Computed values

At the PBE level, ordered W0.5Mo0.5O3 (space group P21/m) (external pressure of 8 GPa) shows a ΔV/V of -6.051 %.
At the PBE level, copper indium oxide (space group P4mm) (external pressure of 8 GPa) shows a ΔV/V of -12.39 %.
At the PBE level, Cu3FeSi4 (space group R3) (external pressure of 5 GPa) shows a ΔV/V of -3.227 %.
At the PBE+D3(BJ) level, MoReS4 (space group P-3m1) (at 2 GPa) shows a ΔV/V of -3.351 %.